{"formula": "elementary step CH2C* → CHC* + H* at the Co/Si-terminated (100) surface of CoSi", "xc": "r2SCAN+rVV10//rev-vdW-DF2", "remark": "the same calculation in rev-vdW-DF2 missed its lab check; the slab's lower magnetic state isn't used", "forward barrier E_a,fwd, referenced to the adsorbed reactant [eV]": 0.85}
{"formula": "elementary step Hf(NH2)Br* → Hf(NH)Br* + H* at the Hf/N-terminated (100) surface of HfN", "xc": "r2SCAN+rVV10//rev-vdW-DF2", "remark": "the same calculation in rev-vdW-DF2 missed its lab check; the program warned about an electronic state; the barrier may be too low, as DFT didn't follow the whole path", "forward barrier E_a,fwd, referenced to the adsorbed reactant [eV]": 0.81}
{"formula": "the reaction Mo(NH3)(CO)2* → Mo(CO)2* + NH3* on Mo/N-terminated β-Mo2N(001)", "xc": "RPBE//rev-vdW-DF2", "remark": "the surface itself rearranges", "forward barrier E_a,fwd, referenced to the adsorbed reactant [eV]": 1.08}
{"formula": "elementary step Al(CH3CH(CH3)O)I* → CH3CH(CH3)O* + AlI* on Al3Ti(110) (Al termination)", "xc": "rev-vdW-DF2", "remark": "this method missed its lab check; the saddle has no imaginary mode on a rigid slab", "forward barrier E_a,fwd, referenced to the adsorbed reactant [eV]": 0.79}
{"formula": "reaction Ru(CH2CHCHCH2)(PhEt)* → Ru(cyclo[C(CH2CH2)CHCHCHCHCH])(CH2CHCHCH2)* + H* on Ru(10-15)", "case": "PhEt: ethylbenzene", "xc": "RPBE//rev-vdW-DF2", "remark": "DFT didn't follow the whole path; further bonds break past the saddle", "forward barrier E_a,fwd, referenced to the adsorbed reactant [eV]": 1.14, "transition-state energy referenced to the vapour-phase reactant [eV]": -0.61}
{"formula": "reaction MoCp(CO)2(NO)* → MoCp(CO)(NO)* + CO* on Mo(321)", "xc": "RPBE//rev-vdW-DF2", "remark": "the barrier may be too low, as DFT didn't follow the whole path; it probably has a faster way to split", "forward barrier E_a,fwd, referenced to the adsorbed reactant [eV]": 0.47, "transition-state energy referenced to the vapour-phase reactant [eV]": -2.80}
{"formula": "the reaction MoI2* → MoI* + I* on Si-terminated hexagonal MoSi2(10-11)", "xc": "r2SCAN+rVV10//rev-vdW-DF2", "remark": "the same calculation in rev-vdW-DF2 missed its lab check; the surface itself rearranges", "forward barrier E_a,fwd, referenced to the adsorbed reactant [eV]": 0.27}
{"formula": "cleavage of adsorbed CH3C(CH2)CH2 into a surface-bound trimethylenemethane ligand and one hydrogen adatom on Cu(111)", "case": "tmm: trimethylenemethane", "xc": "rev-vdW-DF2", "remark": "this method missed its lab check", "forward barrier E_a,fwd, referenced to the adsorbed reactant [eV]": 1.05}
{"formula": "reaction Co(EtCp)2* → Co(cyclo[C(CHCH3)CHCHCHCH])(EtCp)* + H* on Al/Co-terminated CoAl(110) precovered with 1.9 CH3CH(CH2)CH3 per nm²", "case": "cell cross-section 1.6 nm^2", "xc": "r2SCAN+rVV10//rev-vdW-DF2", "remark": "the same calculation in rev-vdW-DF2 missed its lab check on clean surfaces' barriers; the energy of spin polarization is rev-vdW-DF2's; the program warned about an electronic state; the slab's lower magnetic state isn't used", "forward barrier E_a,fwd, referenced to the adsorbed reactant [eV]": 0.71}
{"formula": "CH3CCH2* → CH3CCH* + H* on the Si-terminated C54-TiSi2(111) surface", "xc": "optB88-vdW//rev-vdW-DF2", "remark": "the same calculation in rev-vdW-DF2 missed its lab check", "forward barrier E_a,fwd, referenced to the adsorbed reactant [eV]": 0.65}
{"formula": "elementary step Ti(NH3)Br3* → Ti(NH3)Br2* + Br* at the N/Ti-terminated (100) surface of TiN", "xc": "RPBE//rev-vdW-DF2", "forward barrier E_a,fwd, referenced to the adsorbed reactant [eV]": 0.60}
{"formula": "the reaction AlH3(N(CH3)3)* → AlH3* + N(CH3)3* on Al-terminated θ-CuAl2(001) precovered with 2.2 acac per nm²", "case": "1.83 nm² cell, acac: acetylacetonate", "xc": "RPBE//rev-vdW-DF2", "remark": "the surface itself rearranges; the layer rearranges into a higher form than its reference, and a lower one may exist; the layer has a lower arrangement that the search missed; only an estimate, as no saddle converged; the reactant is unbound in this method, so this means little", "forward barrier E_a,fwd, referenced to the adsorbed reactant [eV]": 0.44}
{"formula": "decomposition of surface-bound CH3CH(CH3)NH2 to surface-bound CH3C(CH3)NH2 and hydrogen adatom on Rh(111)", "xc": "rev-vdW-DF2", "remark": "this method missed its lab check", "forward barrier E_a,fwd, referenced to the adsorbed reactant [eV]": 0.80, "transition-state energy referenced to the vapour-phase reactant [eV]": -0.64}
{"formula": "decomposition of surface-bound CH3NC(CH3)NCH to CH3NC(CH3)N* and CH* on Ru/Si-terminated CsCl-type RuSi (110)", "xc": "optB88-vdW//rev-vdW-DF2", "remark": "the same calculation in rev-vdW-DF2 missed its lab check", "forward barrier E_a,fwd, referenced to the adsorbed reactant [eV]": 0.92}
{"formula": "elementary step CH3N(C)CH2* + * → CH3NC* + CH2* on Ir(111)", "xc": "rev-vdW-DF2", "remark": "this method missed its lab check; the barrier may be too low, as DFT didn't follow the whole path", "forward barrier E_a,fwd, referenced to the adsorbed reactant [eV]": 0.86}
{"formula": "the reaction COOH* → CO2* + H* on Si-terminated TaSi2(10-12)", "xc": "optB88-vdW//rev-vdW-DF2", "remark": "the same calculation in rev-vdW-DF2 missed its lab check", "forward barrier E_a,fwd, referenced to the adsorbed reactant [eV]": 0.70}
{"formula": "reaction CN* → C* + N* on Ni/Si-terminated NiSi(010) (axes b < a < c)", "xc": "r2SCAN+rVV10//rev-vdW-DF2", "remark": "the same calculation in rev-vdW-DF2 missed its lab check", "forward barrier E_a,fwd, referenced to the adsorbed reactant [eV]": 1.96}
{"formula": "Ru(C2H4)Cl3* → RuCl3* + C2H4* on Al-terminated RuAl(100)", "xc": "rev-vdW-DF2", "remark": "this method missed its lab check; the program warned about an electronic state", "forward barrier E_a,fwd, referenced to the adsorbed reactant [eV]": 1.45}
{"formula": "the reaction Ir(Me-amd)* → Ir(CH3NC(CH2)NCH3)* + H* on Si-terminated IrSi(011) (axes b < a < c)", "case": "Me-amd: N,N'-dimethylacetamidinate", "xc": "optB88-vdW//rev-vdW-DF2", "remark": "the same calculation in rev-vdW-DF2 missed its lab check", "forward barrier E_a,fwd, referenced to the adsorbed reactant [eV]": 1.26}
{"formula": "CH2NH2* → CH2* + NH2* reaction on silicon-terminated MnP-type RhSi(011) (axes b < a < c)", "xc": "r2SCAN+rVV10//rev-vdW-DF2", "remark": "the same calculation in rev-vdW-DF2 missed its lab check", "forward barrier E_a,fwd, referenced to the adsorbed reactant [eV]": 0.90}
{"formula": "elementary step SiClF* → SiF* + Cl* at the Si/Ti-terminated (0001) surface of Ti5Si3", "xc": "RPBE//rev-vdW-DF2", "remark": "the program warned about an electronic state; its magnetic state may differ from rev-vdW-DF2's; the barrier may be too low, as DFT didn't follow the whole path", "forward barrier E_a,fwd, referenced to the adsorbed reactant [eV]": 0.37}
{"formula": "decomposition of surface-bound SiCH3 to surface-bound CH3 and silicon adatom on Co(0001)", "xc": "r2SCAN+rVV10//rev-vdW-DF2", "remark": "the same calculation in rev-vdW-DF2 missed its lab check", "forward barrier E_a,fwd, referenced to the adsorbed reactant [eV]": 1.39}
{"formula": "elementary step CH2CCH* → CHCCH* + H* at the Co/Si-terminated (110) surface of CoSi2", "xc": "rev-vdW-DF2", "remark": "this method missed its lab check", "forward barrier E_a,fwd, referenced to the adsorbed reactant [eV]": 1.06}
{"formula": "reaction CHCC* → CCC* + H* on Si-terminated ZrSi2(021) (axes c < a < b)", "xc": "rev-vdW-DF2", "remark": "this method missed its lab check", "forward barrier E_a,fwd, referenced to the adsorbed reactant [eV]": 1.41}